Calculated properties

When the (0001) facet of Mn3Co intermetallic (P63/mmc) (film thickness 3.9 Å) is calculated with PBEsol, the surface energy is 3.11 J/m2.